DFT results

AsCaEuMgP in #36 was studied in HSE06 hybrid DFT, where its largest single-site spin moment (m$_{max}$) equals 6.710 μ_B.